Q: What does LAK on r2SCAN geometries give for a Ga atom (bonded to 4 O; 3.80 Å from the defect) at an O vacancy (charge 0; the missing O was bonded to 3 Ga; nearest metals Ga at 1.4 Å, Ga at 1.5 Å, Ga at 2.3 Å, Ga at 3.3 Å and Ga at 3.3 Å) in amorphous Ga2O3 (remark: such values missed their lab check; a learned potential made the glass)?
A: The ⁷¹Ga C_Q is -17.7 MHz.

Q: What does HSE06 give for the Ta_i defect in zinc blende gallium(III) arsenide (charge +2, spin 3/2, about Td symmetry, nucleus: As with 4 Ga at 2.45 to 2.46 Å, 6.34 Å from the atom with the most spin, mean of 24 alike) (remark: the isotropic part lacks core polarization; in a test radical the isotropic part was over 25% off the all-electron value)?
A: The ⁷⁵As isotropic hyperfine coupling constant a_iso is 1.89 MHz and the ⁷⁵As anisotropic hyperfine constant b (A∥ = a + 2b) is 0.35 MHz.